Computed values

* amorphous InGaZnO4 cooled from the melt at 270 K/ps, O atom (bonded to 2 In and 1 Zn; 3.49 Å from the defect) at an O vacancy (charge +2; the missing O was bonded to 1 In, 1 Ga and 2 Zn; nearest metals In at 2.4 Å, Zn at 2.4 Å, Ga at 2.6 Å, Zn at 3.0 Å and Zn at 3.2 Å): DFT (r2SCAN) (remark: such values missed their lab check; a learned potential made the glass) quadrupole coupling C_Q of ¹⁷O 5.89 MHz, field-gradient asymmetry η 0.19